Calculated properties

We ran MACE-MPA-0 (machine-learned potential) on Ru2AlSi2 in P-3m1 (on the lattice of Co2AlSi2) and found that its lowest optical phonon at the zone centre (negative if imaginary) is 178.7 cm⁻¹.

When tetragonal Cd3Mg in I4/mmm, tetragonal is calculated with r²SCAN+D3(BJ) (remark: doubtful), the mean Fermi velocity is 12.01 10⁵ m/s.

When orthorhombic AlBNP in Pmc2_1, orthorhombic is calculated with r2SCAN meta-GGA, the bulk modulus is 173 GPa.

When rhombohedral Zn2CdMg2O5 in R-3m, rhombohedral is calculated with BEEF-vdW, the formation energy is -1.84 eV/atom.

We ran v2-sregTM on beta-HfBaP2O8 (-0.75% (0001) biaxial strain) and found that its calculated band gap is 4.69 eV.

When Y3PdAg2 in C2/m is calculated with r2SCAN meta-GGA, the lattice constant a is 8.771 Å, the lattice constant b is 5.056 Å, the lattice constant c is 6.216 Å, the density is 7.096 g/cm³, the mean distance to the nearest neighbour is 3.074 Å and the mean distance from Pd to its 8 nearest neighbours is 3.084 Å.

When cubic Laves phase Co2Nb (+3% [111] uniaxial strain) is calculated with r²SCAN+SOC, the calculated band gap is 0.00 eV. Experimentally, unstrained Co2Nb (MgCu2 type, Fd-3m) has a band gap of 0 eV (a metal, no gap).

When orthorhombic Al3Ga in Cmmm, orthorhombic is calculated with r2SCAN meta-GGA (remark: doubtful), the mean Fermi velocity is 12.35 10⁵ m/s.

We ran GGA-PBEsol on orthorhombic Zn3Co6SiGe2 in Cmmm, orthorhombic (remark: doubtful: it relaxed to a cell whose proportions differ from the given one's by over 8%) and found that its volume is 11.2 Å³/atom.

We ran HISS on trigonal AlPd2Mg6 in P-3m1, trigonal and found that its volume is 18.2 Å³/atom.

We ran r2SCAN meta-GGA on cubic ZrCa6Se2S6 in Fm-3m, cubic and found that its calculated band gap is 2.46 eV.

We ran r2SCAN meta-GGA on La6MoO12 in R-3 (-0.75% biaxial strain in the (10-10) plane) and found that its lowest optical phonon at the zone centre (negative if imaginary) is 83.05 cm⁻¹, its mean electronic relative permittivity is 4.599 and its long-wavelength refractive index (mean over directions) is 2.145.

When rhombohedral Sn2Si3Ge5 in R3m, rhombohedral is calculated with HSE06 hybrid DFT, the volume is 24.2 Å³/atom.

When Li2MgSnSe4 in P2/m is calculated with r2SCAN meta-GGA, the volume is 21.0 Å³/atom.

When triclinic Ga2MgS3Te in P1, triclinic is calculated with PET-OMat-S (machine-learned potential), the bulk modulus is 35 GPa.

When triclinic GaInLi2S3Se in P1, triclinic is calculated with GGA-PBEsol, the hole mass (harmonic mean over directions) is 0.580 m_e, the shear modulus (Hill average) is 17.78 GPa, the Young's modulus (Hill average) is 46.60 GPa, the highest zone-centre vibration of the computed cell is 386.4 cm⁻¹, the energy of mixing from Li2In2S3Se and Li2Ga2S3Se in the C2 structure is 1.087 meV/atom and the Poisson's ratio (Hill average) is 0.310.